hybrid DFT (HSE06) run on In2AlP2As in Cm, on the lattice of In2GaP2As finished: mean distance to the closest neighbouring atom = 2.450 Å, average of the 4 shortest interatomic distances from the Al site = 2.412 Å
SCAN run on InGaB2As4 in Cm finished: ΔHf = -0.02 eV/atom
rVV10 run on Re4S2Te3Se3 in Pm finished: ΔHf = -0.09 eV/atom
DFT (r2SCAN) run on Ru5Pt4 in I4/mmm, +1% uniaxial strain parallel to [110] finished: cell length a = 8.210 Å, c = 3.825 Å, theoretical density = 16.56 g/cm3, mean distance to the closest neighbouring atom = 2.654 Å, shortest bond length from Pt to its first coordination sphere = 2.665 Å, longest Pt bond length in the first coordination shell = 2.879 Å
DFT (r2SCAN) run on Rb2Sn2SbBi in P3m1 (remark: doubtful: the gap is so narrow that the bands may be inverted) finished: hole effective mass (harmonic mean over directions) = 0.231 m_0
PET-OMat-S (machine-learned potential) run on ZnMg4Se2Te3 in C2/m (remark: without LO-TO splitting) finished: highest-frequency Γ mode without LO–TO splitting = 243 cm⁻¹
MACE-MPA-0 (machine-learned potential) run on Ir5Pd in P4/mmm finished: lowest zone-centre optic mode frequency (negative when imaginary) = 70.34 cm⁻¹
hybrid DFT (HSE06) run on SrCuAsF in P4/nmm (remark: doubtful: it includes the strain energy of another functional's geometry) finished: ΔHf = -1.84 eV/atom